Simulation summary

## reaction IrCp(CO)2(g) + 29/4 O2(g) → Ir(s) + 7 CO2(g) + 5/2 H2O(g)
CCSD(T) with measured sublimation enthalpies results
heat of reaction at 298 K (ΔH): -33.10 eV

## Mo(CH2CHCH2)4(g) + 12 O2(g) → Mo(s) + 12 CO2(g) + 10 H2(g)
ωB97M(2) with measured sublimation enthalpies results
remark: the same calculation in ωB97M-V missed its lab check
heat of reaction at 298 K (ΔH): -51.05 eV

## reaction Ni(PF3)4(g) + 1/2 Si2Cl6(g) + 3/2 H2(g) → NiSi(s) + 4 PF3(g) + 3 HCl(g)
ωB97M(2) with measured sublimation enthalpies and rev-vdW-DF2's formation energy of the solid results
remark: the same calculation in ωB97M-V missed its lab check
heat of reaction at 298 K (ΔH): 4.82 eV

## the reaction Ru(EtCp)2(g) + 28 N2O(g) → Ru(s) + 14 CO2(g) + 9 H2(g) + 28 N2(g)
ωB97M(2) with measured sublimation enthalpies results
remark: the same calculation in ωB97M-V missed its lab check
heat of reaction at 298 K (ΔH): -81.47 eV

## reaction RhH(CO)4(g) + 4 O3(g) → Rh(s) + 4 CO2(g) + 1/2 H2(g) + 4 O2(g)
ωB97M-V with measured sublimation enthalpies results
remark: this method missed its lab check
heat of reaction at 298 K (ΔH): -18.51 eV

## reaction Ni(iPr-dad)2(g) + 2 SiH4(g) → NiSi2(s) + 4 CH3C(CH2)NH2(g) + 2 C2H4(g) + 2 H2(g), iPr-dad: 1,4-diisopropyl-1,4-diazabutadiene
ωB97M(2) with measured sublimation enthalpies and rev-vdW-DF2's formation energy of the solid results
remark: the same calculation in ωB97M-V missed its lab check
heat of reaction at 298 K (ΔH): 0.37 eV

## PtF6/SiH3Cl process 2 PtF6 (gas) + 4 SiH3Cl (gas) -> Pt2Si (solid) + 3 SiF4 (gas) + 4 H2 (gas) + 4 HCl (gas)
ωB97M(2) with measured sublimation enthalpies and rev-vdW-DF2's formation energy of the solid results
remark: the same calculation in ωB97M-V missed its lab check
heat of reaction at 298 K (ΔH): -36.79 eV

## the reaction Ti(CH3)2Cp2(g) + Si2Cl6(g) + 7 H2(g) → TiSi2(s) + 6 C2H4(g) + 6 HCl(g)
ωB97M(2) with measured sublimation enthalpies and rev-vdW-DF2's formation energy of the solid results
remark: the same calculation in ωB97M-V missed its lab check
heat of reaction at 298 K (ΔH): 5.25 eV